{"formula": "Sn6Se3S2", "sg": "C2/m, monoclinic", "xc": "HSE06 hybrid DFT", "calculated band gap [eV]": 0.00}
{"formula": "MnBeSe2", "sg": "P-4m2, tetragonal", "xc": "HSE06 hybrid DFT", "calculated band gap [eV]": 1.99}